Calculated properties

| Compound | Symmetry | Case | Method | Surface energy [J/m2] |
|---|---|---|---|---|
| (20-21) CrCo3 surface | No. 187 | - | r2SCAN | 2.2 |
| Cd2GeS4 | I-42m | (100) surface | r2SCAN | 0.4 |
| (10-1) Te2BrCl surface | No. 12 | - | r²SCAN+rVV10 | 0.2 |
| Li4Ni3Ti3O7(TeO6)(TeO3) | No. 8 | (001) surface | r2SCAN | 0.5 |
| (10-1) Mg4TiN4 surface | No. 2 | - | r2SCAN | 1.4 |
| (10-1) pseudowollastonite-type barium metagermanate surface | No. 15 | - | r2SCAN | 0.6 |
| (10-2) AgTa2Te4 surface | No. 6 | - | r²SCAN+rVV10 | 0.5 |
| (221) CaMg4Au2 surface | No. 136 | - | r2SCAN | 0.8 |
| (10-10) Ni2HfSb surface | No. 194 | non-spin-polarized | r2SCAN | 1.8 |
| (110) Cu4CdZnSn2S8 surface | No. 111 | - | r2SCAN | 0.5 |
| (110) V3B2 surface | No. 127 | - | r2SCAN | 4.1 |
| (01-12) La2SeS2 surface | No. 164 | - | r²SCAN+rVV10 | 0.7 |